Calculated properties

compound  symmetry  case  method  remark  result
ScHfZr2  P4/mmm, tetragonal  neutral missing Sc atom, 32-atom cell  r2SCAN  -  average outward displacement of the defect's nearest neighbors 0.006 angstrom; max. displacement of host atoms 0.049 angstrom
CsRbC2  Pnma, orthorhombic  neutral missing C atom, 32-atom cell  r2SCAN+D3(BJ)-ATM  -  M_tot per cell 2 Bohr magnetons; highest spin magnetic moment among all atomic sites 1.582 Bohr magnetons
Ca3Ni7B2  C2/m, monoclinic  Co substituting for Ni (12-fold site), 1 in 21  N12  -  DOS near E_F (about ±0.4 eV) 0.467 states/eV per atom
Pb4CdS5  Immm, orthorhombic  -  vdW-DF2  doubtful: it includes the strain energy of another functional's geometry  formation energy from the elements -0.67 eV per atom
(010) TcP3 surface  Pnma, orthorhombic  4.6 Å film  vdW-DF3-opt1  doubtful: it includes the strain energy of another functional's geometry  surface energy 1.78 J m-2
Al5BN3As3  P3m1  O substituting for N (site 1 of 3), 1 in 12  r2SCAN  -  DOS near E_F (about ±0.4 eV) 0.101 states/eV per atom
CoPt4Pd  P4/mmm  -  r2SCAN  -  atomic volume 14.6 Å^3/atom
HfZrSbAs  P-3m1, trigonal  neutral Hf-on-Sb antisite defect, 32-atom cell  HSE06  -  DOS near E_F (about ±0.4 eV) 0.414 states/eV per atom